Calculated properties

At the PBE+D3(BJ) level, a neutral vacancy on the Sn sublattice (V_Sn) (site 1 of 3) in Sn₃S₅Se in P3m1, no. 156 (36-atom cell) shows a mean outward relaxation of the nearest neighbours around the defect of -0.264 Å and a maximum atomic displacement in the host lattice of 1.177 Å. According to DFT-r2SCAN, a neutral vacancy on the Li sublattice (V_Li) in NaLi₃H₄ in Pm-3m, no. 221 (32-atom cell) has a mean outward relaxation of the nearest neighbours around the defect of 0.234 Å and a maximum atomic displacement in the host lattice of 0.263 Å. At the DFT-PBE level, a neutral vacancy on the Ni sublattice (V_Ni) (site 1 of 2) in CoNi₃Si₈ in Cmmm, no. 65 (24-atom cell) shows a mean outward relaxation of the nearest neighbours around the defect of -0.066 Å and a maximum atomic displacement in the host lattice of 0.215 Å. According to DFT-PBEsol, a neutral Hf-on-Zr antisite (Hf_Zr) in HfZrO₄ in P-4m2, no. 115 (24-atom cell) has a mean outward relaxation of the nearest neighbours around the defect of -0.019 Å and a maximum atomic displacement in the host lattice of 0.019 Å. According to DFT-PBEsol, a neutral Cl-on-S antisite in Na6S2O8FCl in Fm-3m (36-atom cell) has a mean outward relaxation of the nearest neighbours around the defect of 0.126 Å and a maximum atomic displacement in the host lattice of 0.126 Å. According to DFT-PBEsol, a neutral vacancy on the Al sublattice (V_Al) in GaAlN₂ in Pmc2₁, no. 26 (32-atom cell) has a mean outward relaxation of the nearest neighbours around the defect of 0.200 Å and a maximum atomic displacement in the host lattice of 0.223 Å. At the DFT-PBE level, a neutral Ti-on-Si antisite (Ti_Si) (site 3 of 6) in HfZr₂TiSi₈ in Cm, no. 8 (24-atom cell) shows a mean outward relaxation of the nearest neighbours around the defect of 0.058 Å and a maximum atomic displacement in the host lattice of 0.172 Å. According to DFT-r2SCAN, a neutral vacancy on the N sublattice (V_N) (site 3 of 5) in YSc₃AlN₅ in R3m, no. 160 (30-atom cell) has a mean outward relaxation of the nearest neighbours around the defect of 0.116 Å and a maximum atomic displacement in the host lattice of 0.146 Å.